Simulation summary

Formula; Symmetry; Case; Theory; Ionization energy [eV]
As2GaIn3Sb2(0 1 0); Cm; 6.6 Å film; r2SCAN; 5.0
GaAl2Sb3; P3m1; (11-20) surface, 6.6 Å film; PBE; 4.8